Simulation summary

Formula	Case	Theory	Remark	Energy of the heaped or upright form less the flat-lying form [eV]
a 6-atom In cluster on a free monolayer of MoS2, with one top S in 16 missing	unreacted with the surface	DFT-PBEsol	the same calculation in r2SCAN+rVV10 missed its lab check; a larger cell may hold a lower, longer shape; the flat form isn't level	0.03
Ir_6 on the α-cristobalite SiO2(101) surface, surface F concentration 4.9 nm⁻²	non-reacted adsorption configuration	DFT-PBEsol	the same calculation in r2SCAN+rVV10 missed its lab check; rests on an intact structure that is metastable against reacting with the surface; the flat form isn't level	-1.18
supported Ru_6 cluster on bare β-phase Mo2N(001)	non-reacted adsorption configuration	r2SCAN+rVV10	this method missed its lab check; a larger cell may hold a lower, longer shape; the slab's magnetism may be an artefact; the flat form isn't level	-0.28
6-atom Al nucleus on a Cu(100) substrate	non-reacted adsorption configuration	DFT-PBEsol	the same calculation in r2SCAN+rVV10 missed its lab check; a larger cell may hold a lower, longer shape	0.70
a 6-atom Ir cluster on bare wurtzite ZnO(10-10)	unreacted with the surface	DFT-PBEsol	the same calculation in r2SCAN+rVV10 missed its lab check; a larger cell may hold a lower, longer shape; rests on an intact structure that is metastable against reacting with the surface; the flat form isn't level	-0.18
a 4-atom Sb cluster on W(110)	unreacted with the surface	RPBE	the same calculation in r2SCAN+rVV10 missed its lab check; a much lower form may have been missed; a larger cell may hold a lower, longer shape	4.31
Ir_3/ML-MoTe2 (ML = monolayer)	non-reacted adsorption configuration	r2SCAN+rVV10	this method missed its lab check; rests on an intact structure that is metastable against reacting with the surface; the flat form isn't level	-0.26
Mo_6 on clean GaN(10-10)	non-reacted adsorption configuration	HSE06+D3(BJ)//r2SCAN+rVV10	the same calculation in r2SCAN+rVV10 missed its lab check; a larger cell may hold a lower, longer shape; the program warned about an electronic state; the flat form isn't level	0.85
a 3-atom W cluster on monolayer WSe2	unreacted with the surface	DFT-PBEsol	the same calculation in r2SCAN+rVV10 missed its lab check	0.01
a 4-atom Mo cluster on bare rutile TiO2(110)	unreacted with the surface	rev-vdW-DF2	the same calculation in r2SCAN+rVV10 missed its lab check; depends on the slab's thickness	0.20
5-atom Cu cluster on TiN(111), with a full layer of O in the places of the next N, and H on one O in three	non-reacted adsorption configuration	DFT-PBEsol	the same calculation in r2SCAN+rVV10 missed its lab check; an idealized termination; the flat form isn't level	-0.26
W_3 cluster on the clean α-Al2O3(0001) surface	non-reacted adsorption configuration	DFT-PBEsol	the same calculation in r2SCAN+rVV10 missed its lab check; the flat form isn't level	0.36